DFT results

| compound | case | functional | remark | result |
|---|---|---|---|---|
| Mn–Ni pair (neutral atoms, isolated) | lowest electronic state found, relative to the separate atoms | scalar-relativistic r2SCAN | not checked against measurements | E_int at R = 1.2 Å 23.14 eV; E_int at R = 1.3 Å 13.50 eV; E_int at R = 1.4 Å 7.402 eV; E_int at R = 1.5 Å 3.638 eV; E_int at R = 1.6 Å 1.310 eV; E_int at R = 1.8 Å -0.917 eV |
| an isolated pair of neutral Sr and Cs atoms | lowest electronic state found, relative to the separate atoms | scalar-relativistic Hartree-Fock | not checked against measurements | E_int at R = 3.75 Å 0.643 eV; E_int at R = 4 Å 0.394 eV; E_int at R = 4.4 Å 0.151 eV |
| H–He pair (neutral atoms, isolated) | lowest electronic state found, relative to the separate atoms | scalar-relativistic PBE0 | not checked against measurements | E_int at R = 0.6 Å 6.160 eV; E_int at R = 0.7 Å 4.462 eV; E_int at R = 0.8 Å 3.320 eV; E_int at R = 0.9 Å 2.497 eV; E_int at R = 1 Å 1.884 eV; E_int at R = 1.1 Å 1.420 eV |
| Mg–Sn pair (neutral atoms, isolated) | lowest electronic state found, relative to the separate atoms | scalar-relativistic MP2 | not checked against measurements | E_int at R = 0.5 Å 1144.8 eV; E_int at R = 0.6 Å 659.7 eV; E_int at R = 0.7 Å 409.3 eV; E_int at R = 0.9 Å 165.6 eV; E_int at R = 1 Å 104.5 eV; E_int at R = 1.1 Å 67.57 eV |
| F–Cl pair (neutral atoms, isolated) | lowest electronic state found, relative to the separate atoms | scalar-relativistic r2SCAN | not checked against measurements | E_int at R = 0.35 Å 1005.8 eV; E_int at R = 0.4 Å 728.5 eV; E_int at R = 0.45 Å 547.5 eV; E_int at R = 0.5 Å 421.5 eV; E_int at R = 0.6 Å 243.5 eV; E_int at R = 0.7 Å 134.2 eV |
| an isolated pair of neutral V and La atoms | lowest electronic state found, relative to the separate atoms | scalar-relativistic Hartree-Fock | not checked against measurements | E_int at R = 1.3 Å 48.58 eV; E_int at R = 1.4 Å 32.87 eV; E_int at R = 1.5 Å 22.58 eV; E_int at R = 1.6 Å 15.77 eV; E_int at R = 1.8 Å 7.729 eV; E_int at R = 2 Å 4.016 eV |
| In–Xe pair (neutral atoms, isolated) | lowest electronic state found, relative to the separate atoms | scalar-relativistic ωB97M-V | not checked against measurements | E_int at R = 0.35 Å 9599.5 eV; E_int at R = 0.4 Å 6716.1 eV; E_int at R = 0.45 Å 4867.5 eV; E_int at R = 0.5 Å 3604.8 eV; E_int at R = 0.6 Å 2038.0 eV; E_int at R = 0.7 Å 1200.7 eV |
| Sc–Fe pair (neutral atoms, isolated) | lowest electronic state found, relative to the separate atoms | scalar-relativistic PBE0 | not checked against measurements | E_int at R = 0.2 Å 10221.9 eV; E_int at R = 0.25 Å 6317.0 eV; E_int at R = 0.3 Å 4050.2 eV; E_int at R = 0.35 Å 2710.6 eV; E_int at R = 0.4 Å 1895.2 eV; E_int at R = 0.45 Å 1378.7 eV |
| an isolated pair of neutral Ni and Lu atoms | lowest electronic state found, relative to the separate atoms | scalar-relativistic Hartree-Fock | not checked against measurements | E_int at R = 0.3 Å 10817.7 eV; E_int at R = 0.35 Å 7141.6 eV; E_int at R = 0.4 Å 4799.3 eV; E_int at R = 0.45 Å 3324.4 eV; E_int at R = 0.5 Å 2370.8 eV; E_int at R = 0.6 Å 1269.6 eV |
| an isolated pair of neutral P and Nb atoms | lowest electronic state found, relative to the separate atoms | scalar-relativistic MP2 | not checked against measurements | E_int at R = 0.6 Å 664.2 eV; E_int at R = 0.7 Å 409.6 eV; E_int at R = 0.8 Å 264.1 eV; E_int at R = 0.9 Å 171.0 eV; E_int at R = 1 Å 109.4 eV; E_int at R = 1.1 Å 69.36 eV |
| Br–Sr pair (neutral atoms, isolated) | lowest electronic state found, relative to the separate atoms | scalar-relativistic ωB97M-V | not checked against measurements | E_int at R = 2.2 Å -1.503 eV; E_int at R = 2.4 Å -2.985 eV |
| Rb–Rh pair (neutral atoms, isolated) | lowest electronic state found, relative to the separate atoms | scalar-relativistic ωB97M-V | not checked against measurements | E_int at R = 1.3 Å 45.22 eV; E_int at R = 1.4 Å 27.98 eV; E_int at R = 1.5 Å 16.89 eV; E_int at R = 1.6 Å 9.774 eV; E_int at R = 1.8 Å 2.490 eV; E_int at R = 2 Å -0.081 eV |
| Si–Ba pair (neutral atoms, isolated) | lowest electronic state found, relative to the separate atoms | scalar-relativistic MP2 | not checked against measurements | E_int at R = 2 Å 2.145 eV; E_int at R = 2.2 Å 0.300 eV; E_int at R = 2.4 Å -0.392 eV |
| Ne–Fe pair (neutral atoms, isolated) | lowest electronic state found, relative to the separate atoms | scalar-relativistic PBE0 | not checked against measurements | E_int at R = 0.45 Å 719.1 eV; E_int at R = 0.5 Å 514.1 eV; E_int at R = 0.6 Å 282.6 eV; E_int at R = 0.7 Å 169.7 eV; E_int at R = 0.8 Å 107.7 eV; E_int at R = 0.9 Å 69.15 eV |
| system of two uncharged In atoms in free space | lowest electronic state found, relative to the separate atoms | scalar-relativistic ωB97M-V | not checked against measurements | E_int at R = 2.4 Å -0.323 eV; E_int at R = 2.6 Å -0.753 eV |
| Br–Xe pair (neutral atoms, isolated) | lowest electronic state found, relative to the separate atoms | scalar-relativistic r2SCAN | not checked against measurements | E_int at R = 0.3 Å 11009.1 eV; E_int at R = 0.35 Å 7516.2 eV; E_int at R = 0.4 Å 5207.2 eV; E_int at R = 0.45 Å 3685.7 eV; E_int at R = 0.5 Å 2703.3 eV; E_int at R = 0.6 Å 1564.1 eV |
| Be–Cr pair (neutral atoms, isolated) | lowest electronic state found, relative to the separate atoms | scalar-relativistic PBE0 | not checked against measurements | E_int at R = 0.07 Å 12036.9 eV; E_int at R = 0.1 Å 7092.9 eV; E_int at R = 0.125 Å 4985.5 eV; E_int at R = 0.15 Å 3681.3 eV; E_int at R = 0.2 Å 2177.1 eV; E_int at R = 0.25 Å 1366.3 eV |
| Au–Bi pair (neutral atoms, isolated) | lowest electronic state found, relative to the separate atoms | scalar-relativistic Hartree-Fock | not checked against measurements | E_int at R = 0.45 Å 8448.2 eV; E_int at R = 0.5 Å 5906.2 eV; E_int at R = 0.6 Å 3146.5 eV; E_int at R = 0.7 Å 1802.1 eV; E_int at R = 0.8 Å 1072.2 eV; E_int at R = 0.9 Å 659.8 eV |
| an isolated pair of neutral S and Ge atoms | lowest electronic state found, relative to the separate atoms | scalar-relativistic MP2 | not checked against measurements | E_int at R = 1.8 Å -4.945 eV |
| Ar–Zn pair (neutral atoms, isolated) | lowest electronic state found, relative to the separate atoms | scalar-relativistic r2SCAN | not checked against measurements | E_int at R = 0.2 Å 10133.7 eV; E_int at R = 0.25 Å 6263.7 eV; E_int at R = 0.3 Å 4031.0 eV; E_int at R = 0.35 Å 2718.6 eV; E_int at R = 0.4 Å 1919.2 eV; E_int at R = 0.45 Å 1405.6 eV |
| Ag–Ir pair (neutral atoms, isolated) | lowest electronic state found, relative to the separate atoms | scalar-relativistic ωB97M-V | not checked against measurements | E_int at R = 0.4 Å 8059.4 eV; E_int at R = 0.45 Å 5581.2 eV; E_int at R = 0.5 Å 3976.3 eV; E_int at R = 0.6 Å 2171.6 eV; E_int at R = 0.7 Å 1245.1 eV; E_int at R = 0.8 Å 725.7 eV |
| Ge–Sr pair (neutral atoms, isolated) | lowest electronic state found, relative to the separate atoms | scalar-relativistic MP2 | not checked against measurements | E_int at R = 0.9 Å 226.4 eV; E_int at R = 1 Å 148.5 eV; E_int at R = 1.1 Å 99.15 eV; E_int at R = 1.2 Å 66.63 eV; E_int at R = 1.3 Å 44.92 eV; E_int at R = 1.4 Å 30.41 eV |
| K–Co pair (neutral atoms, isolated) | lowest electronic state found, relative to the separate atoms | scalar-relativistic CCSD(T) | not checked against measurements | E_int at R = 1.8 Å 2.117 eV; E_int at R = 2 Å 0.830 eV; E_int at R = 2.2 Å 0.083 eV; E_int at R = 2.4 Å -0.380 eV |
| system of two uncharged Ne atoms in free space | lowest electronic state found, relative to the separate atoms | scalar-relativistic Hartree-Fock | the same calculation in r2SCAN missed its lab check on noble gases' repulsion below 80 eV | E_int at R = 0.8 Å 66.04 eV; E_int at R = 0.9 Å 50.94 eV; E_int at R = 1 Å 35.83 eV; E_int at R = 1.1 Å 24.52 eV; E_int at R = 1.2 Å 15.49 eV; E_int at R = 1.3 Å 9.759 eV |
| S–Ba pair (neutral atoms, isolated) | lowest electronic state found, relative to the separate atoms | scalar-relativistic PBE0 | not checked against measurements | E_int at R = 0.6 Å 918.5 eV; E_int at R = 0.7 Å 554.6 eV; E_int at R = 0.8 Å 357.7 eV; E_int at R = 0.9 Å 243.4 eV; E_int at R = 1 Å 166.8 eV; E_int at R = 1.1 Å 114.5 eV |
| N–Kr pair (neutral atoms, isolated) | lowest electronic state found, relative to the separate atoms | scalar-relativistic ωB97M-V | not checked against measurements | E_int at R = 0.9 Å 74.80 eV; E_int at R = 1 Å 45.33 eV; E_int at R = 1.1 Å 27.69 eV; E_int at R = 1.2 Å 17.23 eV; E_int at R = 1.3 Å 11.04 eV; E_int at R = 1.4 Å 7.384 eV |
| Sr–Pd pair (neutral atoms, isolated) | lowest electronic state found, relative to the separate atoms | scalar-relativistic ωB97M-V | not checked against measurements | E_int at R = 2.2 Å -0.999 eV |
| Mo–Ir pair (neutral atoms, isolated) | lowest electronic state found, relative to the separate atoms | scalar-relativistic Hartree-Fock | not checked against measurements | E_int at R = 0.8 Å 668.8 eV; E_int at R = 0.9 Å 396.8 eV; E_int at R = 1 Å 238.9 eV |
| system of two uncharged Be atoms in free space | lowest electronic state found, relative to the separate atoms | scalar-relativistic CCSD(T) | not checked against measurements | E_int at R = 1.2 Å 6.971 eV; E_int at R = 1.3 Å 5.203 eV; E_int at R = 1.4 Å 3.970 eV; E_int at R = 1.5 Å 2.897 eV; E_int at R = 1.6 Å 2.104 eV; E_int at R = 1.8 Å 0.936 eV |
| Xe–Pt pair (neutral atoms, isolated) | lowest electronic state found, relative to the separate atoms | scalar-relativistic MP2 | not checked against measurements; lacks spin-orbit coupling, which matters here | E_int at R = 1.2 Å 140.2 eV; E_int at R = 1.3 Å 89.32 eV; E_int at R = 1.4 Å 56.83 eV; E_int at R = 1.5 Å 35.88 eV; E_int at R = 1.6 Å 22.25 eV; E_int at R = 1.8 Å 7.606 eV |
| Ag–Cs pair (neutral atoms, isolated) | lowest electronic state found, relative to the separate atoms | scalar-relativistic CCSD(T) | not checked against measurements | E_int at R = 1 Å 292.3 eV; E_int at R = 1.1 Å 185.1 eV; E_int at R = 1.2 Å 118.7 eV; E_int at R = 1.3 Å 77.30 eV; E_int at R = 1.4 Å 50.95 eV; E_int at R = 1.5 Å 33.82 eV |
| an isolated pair of neutral K and Mo atoms | lowest electronic state found, relative to the separate atoms | scalar-relativistic Hartree-Fock | not checked against measurements | E_int at R = 0.25 Å 8539.3 eV; E_int at R = 0.3 Å 5653.1 eV; E_int at R = 0.35 Å 3935.1 eV; E_int at R = 0.4 Å 2725.0 eV; E_int at R = 0.45 Å 1949.5 eV; E_int at R = 0.5 Å 1440.7 eV |